CoI + O channel of gas-phase CoOI dissociation / ωB97M-V//ωB97X-D3(BJ) (remark: not checked against measurements; unsure, as CCSD(T) disagrees) / bond dissociation energy at 0 K 3.76 eV
diffusion of the N vacancy along the Σ13 (31-40) twin boundary in WC-type TaN / DFT (PBEsol) (remark: not checked against measurements) / migration barrier (along [0001]) 3.18 eV / migration barrier (along [5-720]) 4.76 eV / migration barrier in the easiest direction minus the bulk's -0.72 eV / migration barrier in the easiest direction minus the bulk's, plus the segregation energy -3.22 eV
Ti at the Cu(111)/Ru(0001) coincidence interface, substituted for Cu at a distance of 3.2 Å from the interface, solute areal density 1/(0.72 nm²), lattice-matched with 13:12 surface cells at a relative rotation of 16.1°, Ru lattice strained -2.7% and -2.7% / r2SCAN meta-GGA (remark: not checked against measurements; an idealized interface, with no sites tried inside the Ru) / segregation energy from a substitutional site in bulk Cu (negative if bound) -0.21 eV
S_W in free-standing monolayer 2H-WS2 / r²SCAN+rVV10 + spin-orbit coupling (remark: such values missed their lab check) / transition level above valence band (+1/0) -0.14 eV / transition level below conduction band (+1/0) 1.85 eV / transition level relative to the vacuum level (+1/0) -5.86 eV / transition level above valence band (0/-1) 1.25 eV / transition level below conduction band (0/-1) 0.46 eV / transition level relative to the vacuum level (0/-1) -4.48 eV
a-Si3N4 with 4.3 NH2/nm² and 4.3 NH/nm², reaction N-H* + Hf(NEtMe)4 → N-Hf(NEtMe)3* + HNEtMe (Hf(NEtMe)4 = tetrakis(ethylmethylamido)hafnium) at a full inhibitor layer of acetic acid (bound by AcOH + NH2* → C2H3O2* + NH3; 4.3 per nm²), less one molecule per cell,, 1.16 nm² periodic slab model / ωB97M-V//r²SCAN+rVV10 (remark: not checked against measurements; its edge-sharing tetrahedra may be unusually reactive; one patch of a glass that a learned potential made; the slab has a lower form) / transition-state energy (relative to the separated reactants) 0.02 eV / shift of the transition-state energy by the inhibitor (inhibited less uninhibited surface, each at its best site) 0.83 eV / reaction energy (from the separated reactants to the adsorbed products) -0.46 eV / reaction energy (from the separated reactants to the separated products) -0.15 eV
a-SiO2 with OH:Si = 1:6 (Si36O75H6 cell), reaction Si-O + HF → Si-F + H-O of one molecule with one Si-O bond, for one 1.61 Å Si–O bond chosen for its low-energy transition state, attacked Si coordinated by 4 O, leaving O by 2 Si, Si–O–Si angle 130° / r²SCAN+rVV10 (remark: this method missed its lab check on reaction energies; the glass is a bond-switching model; the attacked bond doesn't fully break) / reaction energy (from the free gas and the empty glass, negative if favourable) 0.16 eV
unsupported 4-cation-layer Hf0.5Zr0.5O2 (001) slab cleaved from the tetragonal P42/nmc phase, indexed on a 3.6 × 3.6 × 5.2 Å cell, Hf and Zr in alternate planes, in-plane lattice relaxed, with areas as cut, bare / HSE06 on r²SCAN+rVV10 geometries (remark: not checked against measurements; the film left that phase as it relaxed, and what it became depends on the search) / excess energy per surface area (mean of both faces, relative to the crystal) 0.773 J/m² / energy relative to the bulk monoclinic (P21/c) phase 433.4 meV per cation / magnitude of the difference between its faces' vacuum levels 0.00 eV
low-density amorphous InGaZnO4 (5.24 g/cm³), O atom (bonded to 1 In and 3 Zn; to 2 In and 2 Zn without the defect; 3.96 Å from the defect) at an O vacancy holding one H (charge +1; as H on metal; the missing O was bonded to 1 In, 1 Ga and 1 Zn; nearest metals Ga at 1.6 Å, Zn at 2.1 Å, In at 2.5 Å, Zn at 3.0 Å and In at 3.6 Å) / HSE06 on r²SCAN geometries (remark: such values missed their lab check; a learned potential made the glass) / quadrupole coupling C_Q of ¹⁷O -3.35 MHz
hydroxylated monoclinic ZrO2(-111) with 4.5 bridging OH nm⁻², reaction O-H* + MoO2Br2 → O-MoO2Br* + HBr, 1.33 nm² periodic slab model / rev-vdW-DF2//r²SCAN+rVV10 (remark: r2SCAN+rVV10 missed its lab check on barriers) / transition-state energy (relative to the separated reactants) -1.70 eV
gas-phase dissociative ionization e⁻ + NiH(dmap) → Ni(dmap)⁺ + H + 2 e⁻, dmap: 1-dimethylamino-2-propoxo / r²SCAN-D4//ωB97X-D3(BJ) (remark: not checked against measurements) / thermochemical threshold energy at 0 K 9.17 eV
amorphous Ga2O3 (a-Ga2O3), O atom (neighbours Ga at 1.86 Å (which has 4 O), Ga at 2.01 Å (4 O), Ga at 2.05 Å (5 O), Ga at 2.29 Å (4 O); 2.35 Å from the defect) at an O vacancy holding one H (charge 0; as H on metal; the missing O was bonded to 3 Ga; nearest metals Ga at 1.7 Å, Ga at 1.9 Å, Ga at 2.1 Å, Ga at 2.8 Å and Ga at 3.1 Å) / LAK on r²SCAN geometries (remark: a learned potential made the glass; this form is never the stable one in HSE06) / net s spin on the atom (in its PAW sphere) 0.022 electrons / net p spin on the atom (in its PAW sphere) 0.081 electrons
antipolar orthorhombic ZrO2 (space group Pbca) in which lanthanum and cerium substitute for 12.5% and 6.25% of the cations, respectively, and 3.12% of the oxygen sites are left empty to compensate, σ = 0, single SQS configuration, Zr26La4Ce2O62 / r²SCAN+rVV10 (remark: not checked against measurements; the antipolar phase is strongly distorted) / shortest edge of the pseudocubic cell 5.168 Å / middle edge of the pseudocubic cell 5.195 Å / longest edge of the pseudocubic cell 5.287 Å
amorphous MoO3 surface bearing 4.1 OH groups per square nanometer, a model of the native oxide on Mo metal, reaction Hf(NMe2)4 → Hf(NMe2)3* + NMe2* (Hf(NMe2)4 = tetrakis(dimethylamido)hafnium) at a full inhibitor layer of acetic acid (bound by AcOH + OH* → C2H3O2* + H2O; 4.1 per nm²), less one molecule per cell,, 1.46 nm² supercell, gas pressure 10 Pa / transition-state theory on rev-vdW-DF2//r²SCAN+rVV10 (remark: not checked against measurements; from a constrained structure, not a true saddle; its electronic state is in doubt; one patch of a glass that a learned potential made; the reference layer relaxed to a lower form; with estimated vibrations) / log10 of the rate constant of the reaction from the adsorbed state in s⁻¹ (250 °C) 9.0
Zn/O co-substituted wurtzite AlN (8.33% of cation sites Zn, 8.33% of anion sites O), σ = 0, single SQS configuration, Al44Zn4N44O4 / r²SCAN+rVV10 / effective coordination number of O 3.4 / mean bond length of O 1.900 Å
w-GaN:Sc with Sc at 16.7% of cation sites, (0001)-oriented film at -2% epitaxial strain, biaxial, one Ga40Sc8N48 special quasirandom structure, uniform switching through the hexagonal layered (h-BN-type) phase / HSE06 on r²SCAN+rVV10 geometries (remark: not checked against measurements) / switching barrier 560.3 meV per formula unit
gas-phase ion-pair formation e⁻ + CrO2Me2 → CrO2Me⁻ + CH3⁺ + e⁻ / r²SCAN-D4//ωB97X-D3(BJ) (remark: not checked against measurements) / thermochemical threshold energy at 0 K 10.11 eV
NH2NH coadsorbed with acac on Rh(111) (acac preadsorbed at 1.3 nm⁻²), 1.57 nm² cell, acac: acetylacetonate / rev-vdW-DF2 (remark: this method missed its lab check on clean surfaces) / formation energy (against NH3(g) and H2(g)) 0.40 eV
Hg3La in P63/mmc, No. 194, r2SCAN-relaxed structure / PBEsol + Boltzmann transport with a constant mean free path (remark: the same calculation in r2SCAN missed its lab check; the mean Hall coefficient's sign depends on the scattering that is assumed) / ordinary weak-field Hall coefficient at 295 K (negative if electron-like) (field along a) -0.540 ×10⁻¹⁰ m³/C / ordinary weak-field Hall coefficient at 295 K (negative if electron-like) (field along c) 1.68 ×10⁻¹⁰ m³/C / ordinary weak-field Hall coefficient at 295 K (negative if electron-like) (averaged over directions) 0.199 ×10⁻¹⁰ m³/C
the reaction Ir(CH2CHCH2)(CO)3* + O* → Ir(CO)3* + CH2CH(CH2)O* on Ir(211) / optB88-vdW//rev-vdW-DF2 (remark: this method puts whole depositions too far uphill) / reaction energy (each species adsorbed separately) -1.01 eV
gaseous SnMe2(iPr)⁺, singlet, cation of: isopropyldimethyltin / ωB97X-D3(BJ) / zero-point energy 4.517 eV
low-cristobalite SiO2 (101) facet terminated by single silanols at 4.9/nm², C atom (in C6H17HfN2; bonded to 2 H, N and C; one of 2 alike) of the adsorbed product of the step O-Hf(NEtMe)3* + H2 → O-HfH(NEtMe)2* + HNEtMe (earlier: Hf(NEtMe)4 binds at O-H and loses NEtMe as HNEtMe), surface coverage 0.61 nm⁻² / r²SCAN on r²SCAN+rVV10 geometries (remark: the product may have lower forms) / Bader charge of C (ground state) 0.43 e / Bader charge of C (with the core hole, counting its charge) -0.72 e / adsorbate's gain of Bader electrons with the core hole (which overstates the charge transfer) 0.08 / range of the initial-state C 1s shifts over the like atoms (highest less lowest) 0.13 eV
NbF5···SiH2Cl2 precursor complex on the gas-phase silylation pathway to Nb(SiHCl2)F4 + HF, calculated as a singlet / PBE0-D3(BJ)//ωB97X-D3(BJ) (remark: not checked against measurements) / enthalpy at 298 K relative to the separated reactants -19.4 kJ/mol
solution-phase reaction SiF3(OSiH3) + H2O → SiH3(OH) + SiF3(OH) (solvent: water), undissociated species, c = 1 mol/L, pure H2O as implicit solvent only / PBE0-D3(BJ)/SMD//B3LYP-D4 (remark: checked against only a few measurements) / Gibbs energy of reaction at 25 °C 1.7 kJ/mol
O vacancy near the interface of HfO2/SiO2 on the Si(001) substrate, 0.3 Å into the Si from interface 1, the upper (001) face of Si against SiO2, total charge 0, reaction: among the atoms of Si-Si + HCl, a step that breaks Si-Si, Hf-Cl and O-H and forms Si-H, Si-Cl and Si-H / r²SCAN+rVV10 (remark: one path at one site in one model; a more direct path may be much lower; an end point may not be fully relaxed; more than one step, with one saddle converged; the path dips below its end; not checked against measurements) / reverse barrier 0.76 eV